Compound	Symmetry	Case	Theory	Remark	Result
c-[CCHCHCHCH]* + O* → c-[CCCHCHCH]* + OH* on Mo(111)	-	-	harmonic transition-state theory on RPBE//rev-vdW-DF2	-	log₁₀(k1/s⁻¹), forward step, per site with θ = 1 for each adsorbed reactant, T = 200 °C 3.5; log₁₀(k1/s⁻¹), forward step, per site with θ = 1 for each adsorbed reactant, T = 300 °C 5.2; log₁₀(k1/s⁻¹), forward step, per site with θ = 1 for each adsorbed reactant, T = 400 °C 6.3; log10 of the backward rate constant in site⁻¹ s⁻¹ at 300 °C and unit coverages 3.4
amorphous mixed oxide of indium, gallium and zinc in the atomic proportions 3:1:2	-	O atom (neighbours Zn at 1.84 Å (which has 3 O), Zn at 1.97 Å (4 O), In at 2.00 Å (4 O); 3.33 Å from the defect) at an O vacancy (charge +1; the missing O was bonded to 1 In, 1 Ga and 2 Zn; nearest metals In at 1.8 Å, Zn at 2.2 Å, Zn at 2.6 Å, Ga at 3.0 Å and Ga at 3.6 Å)	HSE06 on r2SCAN geometries	not checked against measurements; a learned potential made the glass; this form is never the stable one in HSE06	A_iso(¹⁷O) -20.2 MHz; smallest-magnitude principal value of the ¹⁷O hyperfine tensor -11.7 MHz; ¹⁷O hyperfine tensor eigenvalue of second-largest magnitude -11.8 MHz; ¹⁷O hyperfine principal value (largest in magnitude) -37.2 MHz
the reaction RuH(PF2)2(PF3)2* → RuH(PF2)(PF3)2* + PF2* on Ru(0001)	-	-	harmonic transition-state theory on r2SCAN+rVV10//rev-vdW-DF2	the same calculation in rev-vdW-DF2 missed its lab check on barriers; the saddle has no imaginary mode on a rigid slab; the path may not begin at the reactant's pose	log10 of the backward rate constant in site⁻¹ s⁻¹ at 300 °C and unit coverages 9.7
Al4Ca	I4/mmm, No. 139	antisite disorder, long-range order parameter 0.75, where 1 is ordered and 0 random	r2SCAN on PBEsol geometries	the lattice partly rebuilt itself on relaxing; a cell changed shape, which a film might not allow	density of states at the Fermi level 0.34 states/(eV atom); ΔE per atom with respect to the ideal crystal 0.098 eV atom⁻¹